Computed values

## triclinic ordered Sn₁.₅Si₀.₅O₆P (P1)
HSE06 hybrid DFT results
theoretical bandgap energy: 4.85 eV

## Rb3GdSc2O6 (I-42d)
r2SCAN meta-GGA results
theoretical bandgap energy: 3.70 eV

## tetragonal TiO₂ (I4/mmm)
HSE06 hybrid DFT results
theoretical bandgap energy: 3.18 eV
lab value: TiO2 (TiO2(B)): band gap 3.0 eV (n-type)

## tetragonal Ga₂PBr₃ (I4̄2d)
HSE06 hybrid DFT results
theoretical bandgap energy: 3.09 eV